Simulation summary

[PBEsol] Au2AlBC2 in P-6m2: mean atomic volume = 12 Å^3/atom